First-principles data

With transition-state theory on r²SCAN+rVV10, we obtain for the reaction NiCp2 → C10H9Ni* + H* (by C-H scission, with the H going to the surface's N; NiCp2 = bis(cyclopentadienyl)nickel) on clean (100)-oriented TiN surface (in-plane cell area 1.16 nm², pressure of the gas 10 Pa) (remark: this method missed its lab check on sticking probabilities; a higher saddle may lie on the way; a lower path may exist; the adsorbed molecule has a nearly broken bond; with estimated vibrations) a log10 of the prefactor of the reaction from the adsorbed state in s⁻¹ at 250 °C of 13.1 and a log10 of the surface reaction rate constant relative to the adsorbed state, k in s⁻¹, T = 250 °C of -0.3.

With transition-state theory on r²SCAN+rVV10, we obtain for the reaction Ru(tmm)(CO)3 → Ru(CO)3* + tmm* (Ru(tmm)(CO)3 = tricarbonyl(trimethylenemethane)ruthenium) at a full inhibitor layer of (dimethylamino)trimethylsilane (bound by SiMe3(NMe2) → SiC5H14N* + ½ H2; 1.9 per nm²) on bare Cu(110) (1.08 nm² cell, gas at 10 Pa) (remark: not checked against measurements; a surface atom is drawn up, over an unknown barrier; from a constrained structure, not a true saddle; the inhibitors move aside, over an unknown barrier; the top may be a constrained point on the way into the layer; the top may be too high; with estimated vibrations) a log10 of the prefactor of the reaction from the adsorbed state in s⁻¹ at 250 °C of 12.9.

Calculations on the reaction O-[C6H11]* + MoO2Cl2 → O-MoOCl2(O[C6H11])* at a full inhibitor layer of 3-hexyne (bound by hexyne + H* → C6H11*; 2.5 per nm²), less one molecule per cell, on amorphous HfO<sub>2</sub> with 6.7×10¹⁴ OH/cm² (in-plane cell area 1.19 nm², pressure of the gas 10 Pa) with transition-state theory on r²SCAN+rVV10 (remark: not checked against measurements; from a constrained structure, not a true saddle; one patch of a glass that a learned potential made; with estimated vibrations) yield a log10 of the prefactor of the reaction from the adsorbed state in s⁻¹ at 400 °C of 13.2 and a log10 of the surface reaction rate constant relative to the adsorbed state, k in s⁻¹, T = 400 °C of 0.8.

Calculations on the reaction Mo(CO)6 → Mo(CO)5* + CO at a full inhibitor layer of octylphosphonic acid (bound by OctPO3H2 → OctPO3H2*; 4.5 per nm²) on amorphous Al<sub>2</sub>O<sub>3</sub> with 7.2×10¹⁴ OH/cm² (in-plane cell area 1.11 nm², pressure of the gas 10 Pa) with transition-state theory on r²SCAN+rVV10 (remark: not checked against measurements; a structure isn't fully relaxed; from a constrained structure, not a true saddle; one patch of a glass that a learned potential made; the reference layer relaxed to a lower form; the slab has a lower form; with estimated vibrations) yield a log10 of the prefactor of the reaction from the adsorbed state in s⁻¹ at 250 °C of 12.3 and a log10 of the surface reaction rate constant relative to the adsorbed state, k in s⁻¹, T = 250 °C of -50.8.

With transition-state theory on r²SCAN+rVV10, we obtain for the reaction Si(NCO)4 → SiC4N4O4(CH3)* (in which the surface's Si-C bond parts, with what it took from the surface in brackets) on methylated a-SiO<sub>2</sub> slab modeling SiOCH, bearing 2.8 Si-CH<sub>3</sub> groups and 1.4 OH groups per nm² (in-plane cell area 1.45 nm², pressure of the gas 10 Pa) (remark: this method missed its lab check on sticking probabilities; one patch of a glass that a learned potential made; the slab may have a lower form; with estimated vibrations) a log10 of the prefactor of the reaction from the adsorbed state in s⁻¹ at 250 °C of 12.8 and a log10 of the surface reaction rate constant relative to the adsorbed state, k in s⁻¹, T = 250 °C of -13.4.

With transition-state theory on r²SCAN+rVV10, we obtain for the reaction MoO2Cl2 → MoO2Cl* + Cl* at a full inhibitor layer of hexanethiol (bound by HexSH → C6H13S* + ½ H2; 5.9 per nm²), less one molecule per cell, on pristine Mo(110) (in-plane cell area 1.54 nm², pressure of the gas 10 Pa) (remark: not checked against measurements; from a constrained structure, not a true saddle; the adsorbed precursor is ionized, so this holds only at about one per cell; the inhibitors move aside, over an unknown barrier; the rate leaves out the wait in a deeper state, so may be far too fast; the reference layer relaxed to a lower form; the top may be a constrained point on the way into the layer; with estimated vibrations) a log10 of the prefactor of the reaction from the adsorbed state in s⁻¹ at 400 °C of 12.2 and a log10 of the surface reaction rate constant relative to the adsorbed state, k in s⁻¹, T = 400 °C of 6.5.

Calculations on the reaction Hf(NMe2)4 → Hf(NMe2)3* + NMe2* (Hf(NMe2)4 = tetrakis(dimethylamido)hafnium) at a full inhibitor layer of octylphosphonic acid (bound by OctPO3H2 → PC8H18O3* + ½ H2; 5.7 per nm²), less one molecule per cell, on pristine Ru(0001) (in-plane cell area 1.57 nm², pressure of the gas 10 Pa) with transition-state theory on r²SCAN+rVV10 (remark: not checked against measurements; a surface atom is drawn up, over an unknown barrier; from a constrained structure, not a true saddle; the reference layer relaxed to a lower form; with estimated vibrations) yield a log10 of the prefactor of the reaction from the adsorbed state in s⁻¹ at 250 °C of 8.6 and a log10 of the surface reaction rate constant relative to the adsorbed state, k in s⁻¹, T = 250 °C of -75.3.

Calculations on the reaction [C4H9S]* + Hf(NMe2)4 → NMe2* + [C4H9S]Hf(NMe2)3 (Hf(NMe2)4 = tetrakis(dimethylamido)hafnium) at a full inhibitor layer of butanethiol (bound by BuSH → C4H9S* + ½ H2; 6.1 per nm²), less one molecule per cell, on pristine W(110) (in-plane cell area 1.48 nm², pressure of the gas 10 Pa) with transition-state theory on r²SCAN+rVV10 (remark: not checked against measurements; from a constrained structure, not a true saddle; the reference layer relaxed to a lower form; with estimated vibrations) yield a log10 of the prefactor of the reaction from the adsorbed state in s⁻¹ at 250 °C of 8.5 and a log10 of the surface reaction rate constant relative to the adsorbed state, k in s⁻¹, T = 250 °C of -40.2.